Simulation summary

tetragonal Ir2PtNi (I-4m2, no. 119), (001) biaxial strain, ε = +0.75%
functional: AM05
mean atomic volume: 13 A^3/atom

rhombohedral TiTa4 (R-3m, no. 166)
functional: PBEsol
elastic constant C33: 271.3 GPa
elastic constant C44: 48.70 GPa
ħω_p (directional average): 6.296 eV
basal-plane Drude plasma energy ħω_p: 6.283 eV
ħω_p,c: 6.322 eV
ρ × λ (directional average): 5.682 10⁻¹⁶ Ω m²

cubic ZrTaMo2 (Fm-3m, no. 225)
functional: r2SCAN
ΔHf: 0.0 eV per atom

Rb5Li3O4 (P-43m)
functional: MACE-MPA-0 (machine-learned potential)
mean atomic volume: 21 A^3/atom

rhombohedral MgB (R-3m, no. 166)
functional: HSE03
average DOS within approximately ±0.2 eV of the Fermi level: 0.163 states/eV per atom
avg. Fermi velocity vF: 8.157 10⁵ m/s

Al3BN2P2 (P-4m2), +2.4% biaxial strain in the (001) plane
functional: PET-OMat-S+D3(BJ) (machine-learned potential)
lowest q = 0 optical phonon frequency ν_opt (minus sign if imaginary): 176.1 cm^-1

rhombohedral Ag3TeSe3Br (R3m, no. 160)
functional: PBEsol
electron effective mass m*: 0.16 m0

monoclinic ordered Ga0.25Al0.75As0.5P0.25Sb0.25 (Pm, no. 6), (001) biaxial strain, ε = -1%
functional: HSE06
remark: without LO-TO splitting
highest phonon wavenumber at q = 0 (without LO–TO splitting): 417 cm^-1